First-principles data

crystal, space group, system, method, remark, result
RhCo4, "R-3m, rhombohedral", -, PBEsol, -, transverse elastic wave velocity in the polycrystal 3.444 km s⁻¹; θ_D from the mean sound velocity 510.1 K
CaPbTe2, P4/mmm, -, vdW-DF3-opt2, -, heat of formation -1.1 eV per atom
LaWO4, Cmmm, -, MACE-MPA-0 (machine-learned potential), -, lowest Γ-point phonon frequency excluding acoustic modes (imaginary reported as negative) 36.92 1/cm
NiCu2Sn4, C2/m, -1% uniaxial strain along [001], HSE06, -, electronic DOS in a window of about ±0.2 eV centered on the Fermi energy 0.264 states/eV per atom
Ta4Al3, "P6/mmm, hexagonal", -, r²SCAN, -, heat of formation -0.3 eV per atom
ordered In0.25Al0.75P0.25Sb0.75, "R3m, rhombohedral", -3% axial strain in the [11-20] direction, HSE06, -, mean atomic volume 28 A^3/atom
NbCu5, "F-43m, cubic", lattice fixed to that of ZrCu5, r²SCAN, -, electronic DOS in a window of about ±0.2 eV centered on the Fermi energy 0.504 states/eV per atom; direction-averaged Drude plasma frequency 2.094 eV; ⟨ρλ⟩ (orientational average) 27.14 10⁻¹⁶ Ω m²
vanadium diselenide, "P63mc, hexagonal", -, BEEF-vdW, -, electronic DOS in a window of about ±0.2 eV centered on the Fermi energy 0.483 states/eV per atom; DOS spin polarization near E_F 2.66 %; maximum site-projected spin moment 0.894 Bohr magnetons
ReMn2Ga, "Fm-3m, cubic", -, PBEsol, -, elastic stiffness c44 138.1 GPa; Voigt-Reuss-Hill Poisson ratio ν_VRH 0.317; polycrystalline P-wave velocity 5.921 km s⁻¹; transverse elastic wave velocity in the polycrystal 3.064 km s⁻¹; θ_D from the mean sound velocity 444.8 K
Hg2Mn3S2Te3, "R3m, rhombohedral", -, PBEsol+DMFT, not the ground state, calculated bandgap 0.2 eV
CsKO, R3m, -, PBEsol, doubtful, reciprocal of the direction-averaged inverse hole effective mass 4.022 m₀
ordered Ga0.25Al0.75Sb0.75As0.25, "Pmm2, orthorhombic", "+1.5% (100) biaxial strain, out-of-plane dimension fixed", SevenNet-l3i5 (machine-learned potential), without LO-TO splitting, highest phonon wavenumber at q = 0 (without LO–TO splitting) 284 1/cm
ordered Ba0.8Ca0.2Se, "I4/mmm, tetragonal", -, PET-OMat-S+D3(BJ) (machine-learned potential), -, elastic stiffness c44 15.36 GPa; Voigt-Reuss-Hill Poisson ratio ν_VRH 0.258; polycrystalline P-wave velocity 3.842 km s⁻¹; transverse elastic wave velocity in the polycrystal 2.195 km s⁻¹; θ_D from the mean sound velocity 223.8 K
ordered Zr1.5Ti1.5C2, "C2, monoclinic", lattice fixed to that of Zr3Mo3C4, HSE06, -, calculated bandgap 0.0 eV
TaPd, P4/nmm, "+1.6% uniaxial strain along [100], other dimensions held", r²SCAN, without LO-TO splitting, highest phonon wavenumber at q = 0 (without LO–TO splitting) 191 1/cm
LaZn3In, I4mm, -, optB88-vdW, -, mean atomic volume 21 A^3/atom